Simulation summary

compound	system	functional	remark	result
amorphous In-Zn oxide (In:Zn = 2:1)	Zn atom (bonded to 5 O; 2.36 Å from the defect) at interstitial H (charge -1; as a hydroxyl; nearest metals Zn at 2.1 Å, Zn at 2.4 Å, In at 2.7 Å, In at 2.8 Å and In at 2.9 Å)	LAK on r2SCAN geometries	such values missed their lab check; a learned potential made the glass; it may ionize in a larger cell; metals trap two of the electrons, and in HSE06 such forms are almost never as stable as charge +1	zinc-67 quadrupolar coupling C_Q 20.5 MHz
amorphous oxide with a metal composition of In:Ga:Zn = 3:2:1	O atom (bonded to 2 In and 2 Ga; 2.52 Å from the defect) at an O vacancy holding one H (charge +1; as H on metal; the missing O was bonded to 1 In, 1 Ga and 1 Zn; nearest metals Ga at 1.7 Å, In at 2.0 Å, Zn at 3.2 Å, Ga at 3.2 Å and In at 3.7 Å)	r²SCAN	not checked against measurements; a learned potential made the glass; includes a lasting rearrangement of the glass; without the cell's charged background, about 0.2 eV higher per unit of positive charge; with the core hole its sign may differ	initial-state oxygen 1s core-electron binding energy minus its mean value in the film without defects 0.20 eV; initial-state ΔBE(O 1s) vs. the same atom without the defect 0.23 eV
In-Ga-O in the amorphous phase (In:Ga at. ratio 3:1)	O atom (neighbours In at 2.12 Å (which has 5 O), In at 2.15 Å (5 O), In at 2.21 Å (5 O), In at 2.58 Å (7 O)), defect-free, quenched sample 5, 1 eV broadening, energy scale calibrated to ZnO's measured peak	r2SCAN with a full core hole	such values missed their lab check; a learned potential made the glass	onset energy of the oxygen K-edge NEXAFS spectrum at the 0.25 Mb level 530.90 eV; absorption-weighted mean photon energy ⟨E⟩ at the O K edge from 528 to 548 eV 538.08 eV; oxygen K-edge absorption peak energy (1st of 4 peaks) 532.3 eV; energy of the 2nd of 4 maxima in the oxygen K-edge X-ray absorption spectrum 536.8 eV; O K-edge absorption peak energy (3rd of 4 peaks) 540.5 eV; position of the 4th of 4 absorption peaks at the O K edge 544.0 eV
AlN(0001), with NH2 on three in four of the top Al atoms and NH3 on the rest	C atom (bonded to 2 H, C and Al; one of 3 alike) of intact adsorbed AlEt3, coverage 1.00 per nm²	PBEsol ΔSCF on r2SCAN+rVV10 geometries	its lab check passed, but had no case like this; the slab has an unscreened polarization field; the slab's own field lowers the top's lines by roughly 0.55 eV against the substrate's	C 1s binding energy (referenced to the vacuum level of the adsorbate-free surface, calibrated to one measured line) 287.19 eV
reaction Ir(EtCp)(cod)* → Ir(cod)* + (EtCp)* on Ir(111) precovered with 3.7 CO per nm²	1.61 nm² cell, cod: 1,5-cyclooctadiene	harmonic transition-state theory on r2SCAN+rVV10//rev-vdW-DF2	the same calculation in rev-vdW-DF2 missed its lab check on clean surfaces' barriers; the barrier may be too high, as the path starts above the reactants' lowest state; DFT didn't follow the whole path; may be too fast, as any rise to the separated fragments isn't counted	log10(k_f/s⁻¹) at 200 °C 0.5; log10(k_f/s⁻¹) at 300 °C 2.7; log10(k_f/s⁻¹) at 400 °C 4.3
perovskite SrZrO3 with 1 Zn_Zr and 2 Ta_Zr substitutions in 8 formula units	lowest arrangement found, stress-free, space group P-1, pseudocubic axes a ≤ b ≤ c	PBEsol on r2SCAN+rVV10 geometries	not checked against measurements	average a-axis dynamical effective charge of tantalum 7.09 e; average Born effective charge of Ta along the b axis 6.71 e; average Born effective charge of Ta along the c axis 6.69 e; average a-axis dynamical effective charge of zirconium 5.92 e; average Born effective charge of Zr along the b axis 6.00 e; average Born effective charge of Zr along the c axis 5.99 e
SF6 on pristine hexagonal wurtzite ZnO(10-10)	coverage 0.75 per nm², intact	ωB97M-V//r2SCAN+rVV10	not checked against measurements	ΔE_ads (negative means binding) -0.34 eV
a 4-atom Mg cluster on β-Si3N4(10-10) with 4.5 NH2 and 4.5 NH per nm²	lowest flat-lying form	r2SCAN+rVV10	may include a change of the surface itself; the flat form isn't level	minimum Mg-Mg interatomic distance in the cluster 2.94 angstrom; shortest distance to a surface N atom 2.17 angstrom; Σq_Bader over the cluster atoms 0.63 e; μ_spin(cluster), Hirshfeld 0.2 Bohr magnetons; cluster–substrate binding energy excluding the relaxation of the detached cluster (positive = bound) 2.41 eV
diamond (carbon)	F interstitial defect, charge -1	r²SCAN	-	nearest-neighbor F–C distance 1.28 angstrom; interatomic distance r_F–C (2nd nearest C) 1.66 angstrom; separation between fluorine and its 3rd closest neighbouring carbon atom 2.02 angstrom; F–C distance (4th to 5th nearest C atoms) 2.03 angstrom
gas-phase ion-pair formation e⁻ + W(NMe2) → W⁻ + NMe2⁺ (rearranged) + e⁻	-	CCSD(T)//ωB97X-D3(BJ)	not checked against measurements	thermochemical threshold at 0 K 8.21 eV
(0001) surface of α-quartz SiO2 at 9.7 F nm⁻², after substitution of 4.2 O nm⁻² by 2 F apiece	1.44 nm² cell	HSE06//r2SCAN+rVV10	-	valence band edge of the top half of the slab, referenced to the vacuum level -10.58 eV; LUMO energy of the top half of the slab with respect to the vacuum level -1.87 eV
heavily Zn-doped GaAlAs2 (P-4m2) with 3.12% substitution on the Ga sublattice (3.4×10²⁰ cm⁻³)	ordered alloy, periodic array of neutral dopants, at the undoped r2SCAN lattice, no spin-orbit coupling	r²SCAN	not checked against measurements	ε_v − ε_F for the undoped host with a jellium background at matched hole concentration 0.121 eV